* amorphous InGaZnO4 of low density (5.53 g/cm³), O atom (bonded to 1 Ga and 2 Zn; 3.51 Å from the defect) at an O vacancy holding one H (charge -1; as H on metal; the missing O was bonded to 1 In and 2 Zn; nearest metals Zn at 1.2 Å, In at 1.9 Å, Zn at 2.1 Å, Ga at 3.1 Å and Zn at 3.7 Å): LAK on r2SCAN geometries (remark: such values missed their lab check; a learned potential made the glass; metals trap two of the electrons, and in HSE06 such forms are almost never as stable as charge +1; includes a lasting rearrangement of the glass) electric quadrupole coupling constant C_Q of the O-17 nucleus 5.03 MHz